{"formula": "CuHf2Bi3", "sg": "P-4m2", "xc": "optB88-vdW", "near-Fermi-level density of states (DOS, window half-width ≈ 0.4 eV) [states/eV per atom]": 0.570}
{"formula": "CrIrAl2", "sg": "Fm-3m", "case": "(110) surface, 4.2 Å film", "xc": "PBEsol", "vacuum work function [eV]": 4.69}